Relaxed structures from a DFT study of an ordered alloy with Sn on 1 of 32 Si sites in Si (Fd-3m); neutral Si31Sn cell of symmetry I-43m, in shear on (111) along [11-2]

They can include metastable forms, forms that only their symmetry keeps from distorting, and reference structures, such as a clean host or a free molecule. Many lattices were held, and may come from another functional.

The crystal with its guest (Si31Sn), relaxed in r2SCAN with the lattice free:
{"group": "I-43m", "cell": {"a": 10.947}, "sites": [["Si", "6b", 0, 0, 0.5], ["Si", "8c", 0.1339, 0.1339, 0.1339], ["Si", "24g", 0.0004, 0.2525, 0.2525], ["Si", "24g", 0.1236, 0.1236, 0.625], ["Sn", "2a", 0, 0, 0]]}
